Calculated properties

Y<sub>3</sub>Co<sub>3</sub>Ru in No. 63; r2SCAN; nearest neighbours (Co–Co) 2.28 Å; nearest neighbours (Co–Ru) 2.46 Å; nearest neighbours (Y–Co) 2.86 Å
Ni<sub>2</sub>GaO<sub>2</sub>(BO<sub>3</sub>) ludwigite; r2SCAN+U; mean Bader charge (Ni) 1.35 e; mean Bader charge (Ga) 2.00 e; mean Bader charge (B) 2.41 e; mean Bader charge (O) -1.42 e